DFT results

clean (2×2)-reconstructed GaAs(111)A surface, reaction H2O(g) → OH* + H* (dissociative adsorption; OH goes to the Ga atom and H to the As atom) at two bonded surface atoms (bare Ga and bare As), in-plane supercell area 1.66 nm² by RPBE//r2SCAN+rVV10 (remark: r2SCAN+rVV10 missed its lab check on barriers) -> activation barrier (from the adsorbed state) 1.29 eV, transition-state energy (relative to the separated reactants) 1.20 eV, reverse barrier 0.93 eV
α-cristobalite SiO2(101) with 4.9 single silanols per nm², reaction O-WCl4* + BH3 → O-WHCl3* + BH2Cl (ligand swap with a co-reactant; following O-H* + WCl5 → O-WCl4* + HCl; the grafted W is bonded to one O and one OH of the surface), 1.63 nm² cell by rev-vdW-DF2//r2SCAN+rVV10 (remark: not checked against measurements; a lower path may exist) -> activation barrier (from the adsorbed state) 0.81 eV, transition-state energy (relative to the separated reactants) -0.13 eV, reverse barrier (from the adsorbed state) 0.62 eV, overall barrier (largest rise from any state to a later one, desorption included) 1.04 eV
H-covered GaN(0001), reaction B(C2H5)3(g) + H* → B(C2H5)2* + C2H6(g) (exchange with a surface group; the molecule's C atom bonds to the surface group's H atom, and the rest of the molecule stays on the surface) at a surface Ga atom, H on three top atoms in four, 1.05 nm² cell by rev-vdW-DF2//r2SCAN+rVV10 (remark: not checked against measurements; a lower path may exist) -> activation barrier (from the adsorbed state) 1.55 eV, transition-state energy (relative to the separated reactants) 0.98 eV, reverse barrier (from the adsorbed products) 1.11 eV, overall barrier (largest rise from any state to a later one, desorption included) 1.55 eV
H-covered AlN(0001)-2×2 with N adatoms, reaction GeH4(g) + H* → GeH3* + H2(g) (exchange with a surface group; the molecule's H atom bonds to the surface group's H atom, and the rest of the molecule stays on the surface) at a surface N adatom, 1.00 nm² cell by r2SCAN+rVV10 (remark: not checked against measurements) -> activation barrier (from the adsorbed state) 2.76 eV, transition-state energy (relative to the separated reactants) 2.52 eV, overall barrier (largest rise from any state to a later one, desorption included) 2.76 eV
Si0.5Ge0.5(100), each dimer Si-OH/Ge-H, with the orientation alternating between the two sides of the row, reaction O-H* + InMe3 → O-InMe2* + CH4 (first ligand exchange), in-plane supercell area 1.22 nm² by r2SCAN+rVV10 (remark: this method missed its lab check on barriers; one random arrangement of the alloy) -> activation barrier (from the adsorbed state) 0.73 eV, transition-state energy (relative to the separated reactants) -0.33 eV, reverse barrier (from the adsorbed products) 1.37 eV
glassy Ta3N5, reaction Ta-N + H2 → Ta-H + H-N of one molecule with one Ta-N bond, attack on Ta bonded to 6 N, cleaving one typical 2.18 Å bond to N that links 3 Ta, at 92° and 95° to that bond by r2SCAN on r2SCAN+rVV10 geometries (remark: barely checked against measurements; a learned potential made the glass; probably about 0.2 eV too low, to judge by coupled cluster on molecules; the search is unsure in glasses with a metal; includes the molecule's move from another atom, where it may react more easily; the attacked bond doesn't fully break) -> activation barrier (from the molecule's lowest state beside the bond) 0.61 eV
amorphous Si:H at 10 at.% H concentration (cell composition H12Si108), reaction Si-Si + HBr → Si-Br + H-Si of one molecule with one Si-Si bond, at one reaction site screened for a low transition-state energy, with a 2.43 Å bond, first shell of attacked Si: 4 Si, of leaving Si: 4 Si at 94°, 104° and 126° from that bond by PBE0-D3(BJ) on r2SCAN+rVV10 geometries (remark: barely checked against measurements; a learned potential made the glass; probably about 0.2 eV too low, to judge by coupled cluster on molecules) -> activation barrier (from the molecule's lowest state beside the bond) 0.46 eV
hydroxylated m-ZrO2(-111) with 4.5 bridging OH per nm², reaction O-Zr(NMe2)3* → O-ZrH(NMe2)2* + MeN=CH2 (β-hydride elimination; following O-H* + Zr(NMe2)4 → O-Zr(NMe2)3* + HNMe2; the grafted Zr is bonded to two O of the surface), A_cell = 1.33 nm² by rev-vdW-DF2//r2SCAN+rVV10 (remark: not checked against measurements) -> activation barrier 1.83 eV, reverse barrier (from the adsorbed products) 0.17 eV, overall barrier (largest rise from any state to a later one, desorption included) 2.41 eV